DFT results

TiTa2Mo6 (P-31m)
functional: LAK
density of states within about 0.2 eV of the Fermi level: 0.692 states/eV per atom

BaZnGa2Al (I-4m2, No. 119)
functional: r²SCAN
density of states within about 0.2 eV of the Fermi level: 0.319 states/eV per atom
Drude plasma energy (mean over directions): 4.628 eV
Drude plasma energy (in the basal plane): 5.000 eV
Drude plasma energy (along c): 3.775 eV
resistivity times mean free path, ρλ (mean over directions): 17.41 10⁻¹⁶ Ω m²
resistivity times mean free path, ρλ (in the basal plane): 15.88 10⁻¹⁶ Ω m²

ZrHfS3Te (P3m1, No. 156), (0001) in-plane biaxial strain of +1%
functional: rSCAN
density of states within about 0.2 eV of the Fermi level: 0.201 states/eV per atom

In3Li (Pm-3m)
functional: HSE06
remark: doubtful: differences from other cells or methods may come from unequal k-meshes, smearings or other settings
density of states within about 0.2 eV of the Fermi level: 0.407 states/eV per atom
mean Fermi velocity: 11.29 10⁵ m/s

HfZrZnIn (I4/mmm)
functional: rMS-RPBEl
density of states within about 0.2 eV of the Fermi level: 0.826 states/eV per atom

LaAuGa2 (R-3m, No. 166), (0001) in-plane biaxial strain of -3%
functional: AM05
density of states within about 0.2 eV of the Fermi level: 0.510 states/eV per atom
mean Fermi velocity: 5.383 10⁵ m/s
energy relative to the unstrained cell: 22.20 meV/atom
mean in-plane stress, positive in tension: -5.656 GPa

NbO (P4/nmm), on the lattice of VO
functional: HSE06
density of states within about 0.2 eV of the Fermi level: 0.262 states/eV per atom
mean Fermi velocity: 9.353 10⁵ m/s

Al4N3Sb (Cm, No. 8)
functional: optB88-vdW
density of states within about 0.2 eV of the Fermi level: 0.247 states/eV per atom

BaSrTa2O6 (P4/mmm, No. 123), sheared by +3.6% between the [001] and [110] axes
functional: r²SCAN
density of states within about 0.2 eV of the Fermi level: 0.244 states/eV per atom
energy relative to the unstrained cell: 3.535 meV/atom
shear stress: 2.417 GPa

Lu4SnN2S (P-6m2, No. 187), in the Sc4SnN2S lattice
functional: PBEsol
density of states within about 0.2 eV of the Fermi level: 0.244 states/eV per atom

LaCoAl4Ge2 (R-3m)
functional: optPBE-vdW
density of states within about 0.2 eV of the Fermi level: 0.386 states/eV per atom

BaRu2O6 (P-31m, No. 162)
functional: r²SCAN
density of states within about 0.2 eV of the Fermi level: 0.590 states/eV per atom

Sn2CuIn (P4/mmm, No. 123)
functional: r²SCAN
density of states within about 0.2 eV of the Fermi level: 0.420 states/eV per atom

TaAl3 (P4/mmm)
functional: LDA
density of states within about 0.2 eV of the Fermi level: 0.391 states/eV per atom
mean Fermi velocity: 6.137 10⁵ m/s

MoAs2 (C2/m)
functional: r²SCAN
density of states within about 0.2 eV of the Fermi level: 0.329 states/eV per atom
shear modulus (Hill average): 95.47 GPa
Young's modulus (Hill average): 236.4 GPa
Poisson's ratio (Hill average): 0.238
longitudinal speed of sound in a polycrystal: 5.886 km/s
transverse speed of sound in a polycrystal: 3.452 km/s

ScZrRhCu (F-43m, No. 216), (001) in-plane biaxial strain of +1.5%
functional: HISS
density of states within about 0.2 eV of the Fermi level: 0.538 states/eV per atom
mean Fermi velocity: 5.240 10⁵ m/s
energy relative to the unstrained cell: 4.947 meV/atom
mean in-plane stress, positive in tension: 3.180 GPa

In3NAs2 (P3m1, No. 156), (10-10) in-plane biaxial strain of -1%
functional: LDA
density of states within about 0.2 eV of the Fermi level: 0.125 states/eV per atom
energy relative to the unstrained cell: 1.649 meV/atom
mean in-plane stress, positive in tension: -1.162 GPa

RuCu8 (I4/mmm, No. 139), at 6 gigapascals
functional: HISS
density of states within about 0.2 eV of the Fermi level: 0.269 states/eV per atom

ZrAuIn (Cmcm)
functional: mTASK
density of states within about 0.2 eV of the Fermi level: 0.368 states/eV per atom

LaCo2Ge2 (I4/mmm, No. 139)
functional: r²SCAN
density of states within about 0.2 eV of the Fermi level: 0.703 states/eV per atom
Drude plasma energy (mean over directions): 3.832 eV
Drude plasma energy (in the basal plane): 2.974 eV
Drude plasma energy (along c): 5.135 eV
resistivity times mean free path, ρλ (mean over directions): 14.92 10⁻¹⁶ Ω m²
resistivity times mean free path, ρλ (in the basal plane): 21.50 10⁻¹⁶ Ω m²

Ru2Ni (P-3m1, No. 164), +2.4% biaxial strain parallel to (0001), zero out-of-plane strain
functional: r²SCAN
density of states within about 0.2 eV of the Fermi level: 1.409 states/eV per atom
mean Fermi velocity: 3.604 10⁵ m/s
Drude plasma energy (mean over directions): 7.174 eV
Drude plasma energy (in the basal plane): 7.760 eV
Drude plasma energy (along c): 5.829 eV
resistivity times mean free path, ρλ (mean over directions): 4.575 10⁻¹⁶ Ω m²

NiPt2Pd (P4/mmm)
functional: LDA
density of states within about 0.2 eV of the Fermi level: 1.841 states/eV per atom
mean Fermi velocity: 2.850 10⁵ m/s
largest spin moment on one atom: 0.002 μB

ScCo2Al (Fm-3m), on the lattice of ScCo2Sn
functional: r2SCAN+SOC
density of states within about 0.2 eV of the Fermi level: 0.233 states/eV per atom
largest spin moment on one atom: 0.091 μB
largest orbital moment on one atom, in size: 0.001 μB

Pt2Fe7 (P-31m, No. 162)
functional: r²SCAN
density of states within about 0.2 eV of the Fermi level: 0.505 states/eV per atom
spin polarisation near the Fermi level: -43.50 %
largest spin moment on one atom: 3.051 μB

CaMg2Al2 (I4/mmm, No. 139)
functional: r²SCAN
density of states within about 0.2 eV of the Fermi level: 0.441 states/eV per atom

RuCuAl (I4mm)
functional: HSE06
density of states within about 0.2 eV of the Fermi level: 0.600 states/eV per atom
mean Fermi velocity: 4.102 10⁵ m/s

YPdZn2Al (Imm2, No. 44)
functional: BEEF-vdW
density of states within about 0.2 eV of the Fermi level: 0.515 states/eV per atom

BaPt2Li4 (I4/mmm, No. 139)
functional: vdW-DF-cx
density of states within about 0.2 eV of the Fermi level: 0.505 states/eV per atom

PdNi2Ga (P4/mmm, No. 123), in the PdNi2Al lattice
functional: rMS-RPBEl
density of states within about 0.2 eV of the Fermi level: 0.572 states/eV per atom
mean Fermi velocity: 3.150 10⁵ m/s
spin polarisation near the Fermi level: -61.92 %
largest spin moment on one atom: 0.465 μB

Sc2GeTe (R3m, No. 160)
functional: HSEsol
density of states within about 0.2 eV of the Fermi level: 0.123 states/eV per atom

CrB-type ScSi (Cmcm), at 7.5 GPa
functional: LDA
density of states within about 0.2 eV of the Fermi level: 0.500 states/eV per atom
mean Fermi velocity: 4.395 10⁵ m/s

ordered GaTe0.5Se0.5 (R-3m, No. 166)
functional: HSE06
density of states within about 0.2 eV of the Fermi level: 0.392 states/eV per atom
mean Fermi velocity: 9.898 10⁵ m/s
shear modulus (Hill average): 18.18 GPa
Young's modulus (Hill average): 49.41 GPa
elastic constant C11: 89.31 GPa
elastic constant C12: 44.49 GPa